Simulation summary

AgCs₂SbCl₆ [I4/mmm, no. 139], Te_Cl, 1 in 18 by DFT (PBE) (remark: doubtful: it includes the strain energy of another functional's geometry) → substitutional energy 2.7 eV
Na3As-type Li₃P, Cd_Li (9-fold site), under +2% of biaxial strain in the (0001) plane, 1 in 54 by r2SCAN meta-GGA (remark: doubtful: it includes the strain energy of another functional's geometry) → substitutional energy 1.6 eV
Th2Sn3Bi3 [R-3m], Al substituting for Sn, 1 in 12 by PET-MAD-S 1.6 (machine-learned potential) → substitutional energy 0.0 eV
ordered AlSb₀.₇₅As₀.₂₅ [P4̄3m, no. 215], Te_Sb, 1 in 12 by PET-OMAD-S (machine-learned potential) → substitutional energy -0.4 eV
WSiC₂ [P3m1, no. 156], P_C (next to 4 Si), 1 in 16 by LAK (remark: doubtful: it includes the strain energy of another functional's geometry) → substitutional energy 0.7 eV
MgAl2 [I41/amd], In substituting for Al, under +1.5% of biaxial strain in the (001) plane, 1 in 16 by DFT (PBE) (remark: doubtful: it includes the strain energy of another functional's geometry) → substitutional energy 0.4 eV
ε-HfH₂ [I4/mmm, no. 139], W_Hf, 1 in 16 by DFT-LDA (remark: doubtful: it includes the strain energy of another functional's geometry) → substitutional energy 2.8 eV
V₅S₄ [I4/m, no. 87], Se_S, 1 in 12 by r2SCAN meta-GGA → substitutional energy 0.8 eV
ordered Mg₀.₅Cd₀.₅SnO₃ [R3, no. 146], Ga_Sn (site 1 of 2), 1 in 8 by DFT (PBE) (remark: doubtful: it includes the strain energy of another functional's geometry) → substitutional energy 1.1 eV
TaNb3N4 [Cm], C substituting for N (next to 6 Nb), 1 in 12 by MACE-MPA-0 (machine-learned potential) → substitutional energy 2.1 eV
B1 LaTe, Sc_La, 1 in 16 by DFT (PBE) → substitutional energy 1.3 eV
ordered WS₀.₅Te₁.₅ [P3m1, no. 156], Cl_S, 1 in 4 by rev-vdW-DF2 → substitutional energy 1.2 eV
W3MoS8 [P-6m2], Cl substituting for S (site 2 of 4), 1 in 24 by rVV10 → substitutional energy 1.4 eV
NbSSe [P3̄m1, no. 164], Cl_Se, 1 in 8 by PET-OMat-S (machine-learned potential) (remark: doubtful: it includes the strain energy of another functional's geometry) → substitutional energy -1.1 eV
Nb₂TiN₃ [P2₁/m, no. 11], Bi_Ti, 1 in 4 by MACE-MPA-0 (machine-learned potential) → substitutional energy 7.6 eV
ordered CdSe₀.₂₅Te₀.₇₅ [Pm, no. 6], Ga_Cd (site 2 of 4), 1 in 16 by DFT (PBEsol) → substitutional energy 0.9 eV
InTl [R3̄m, no. 166], Pb_In, 1 in 16 by PET-OMAD-S (machine-learned potential) → substitutional energy 0.0 eV
InScYN₃ [Imm2, no. 44], Ba_Y, 1 in 5 by MACE-MPA-0 (machine-learned potential) → substitutional energy 5.2 eV
Ca2Au2Pb [P4/mbm], Bi substituting for Pb, 1 in 6 by revPBE+D3(BJ) (remark: doubtful: it includes the strain energy of another functional's geometry) → substitutional energy -0.4 eV
W₂Zr₂C₃ [R3m, no. 160], Fe_W (site 1 of 2), 1 in 8 by DFT-LDA (remark: doubtful: it includes the strain energy of another functional's geometry) → substitutional energy 1.1 eV
SnSi₂ [P3m1, no. 156], Al_Si (site 6 of 8), 1 in 32 by r²SCAN+rVV10 (remark: doubtful) → substitutional energy 0.0 eV
Ag₂S [Cmcm, no. 63], I_S, 1 in 8 by SCAN (remark: doubtful: it includes the strain energy of another functional's geometry) → substitutional energy 1.3 eV
SnSi4C5 [R3m], Ge substituting for Si (site 4 of 4), 1 in 16 by r2SCAN meta-GGA (remark: doubtful: it includes the strain energy of another functional's geometry) → substitutional energy 1.3 eV
InGa2P2As [P3m1], N substituting for P (next to 4 Ga), 1 in 8 by DFT (PBEsol) → substitutional energy 1.4 eV